1. ferroelectric o-phase (Pca21) Hf$_{0.5}$Zr$_{0.5}$O$_{2}$ (001) layer between two grounded Ti-terminated TiN (111) contacts, 8 cation planes thick, ordered alloy, rock-salt TiN strained to fit the film, abrupt single-domain model, polarization counted from cubic fluorite, with 1/6 O added for each outermost cation at its top interface, at the bottom electrode: PBEsol on r²SCAN+rVV10 geometries (remark: the same calculation in r2SCAN+rVV10 missed its lab check; sensitive to spin; includes any change in the interface's bonding) change in electron Schottky barrier height on polarization reversal (P away from minus toward the electrode) 0.47 eV
2. short-circuited Mo(110)/Hf$_{0.5}$Zr$_{0.5}$O$_{2}$(001)/Mo(110) capacitor with a polar Pca2_1 film, 8 cation planes thick, ordered alloy, bcc Mo strained to fit the film, abrupt single-domain model, polarization counted from cubic fluorite, with 1/6 O removed for each outermost cation at its top interface, at the bottom electrode: PBEsol with a finer k-mesh on r²SCAN+rVV10 geometries (remark: the same calculation in r2SCAN+rVV10 missed its lab check; includes any change in the interface's bonding) change in electron Schottky barrier height on polarization reversal (P away from minus toward the electrode) 0.05 eV
3. FE Hf$_{0.5}$Zr$_{0.5}$O$_{2}$(111) (Pca2_1) between (111)-oriented platinum plates with no voltage across them, 6 cation planes thick, ordered alloy, fcc Pt strained to fit the film, abrupt single-domain model, polarization counted from cubic fluorite, with 1/2 N added for each outermost cation at its top interface, at the bottom electrode: TASK on r²SCAN+rVV10 geometries (remark: the same calculation in r2SCAN+rVV10 missed its lab check; an electrode reconstructed; includes any change in the interface's bonding) change in electron Schottky barrier height on polarization reversal (P away from minus toward the electrode) -0.01 eV
4. a shorted capacitor of polar (Pca21) Hf0.5Zr0.5O2 (001) between W(110) electrodes, 8 cation planes thick, ordered alloy, bcc W strained to fit the film, abrupt single-domain model, polarization counted from cubic fluorite, with 1/2 O removed for each outermost cation at its top interface, at the bottom electrode: TASK on r²SCAN+rVV10 geometries (remark: the same calculation in r2SCAN+rVV10 missed its lab check; includes any change in the interface's bonding) change in electron Schottky barrier height on polarization reversal (P away from minus toward the electrode) -0.63 eV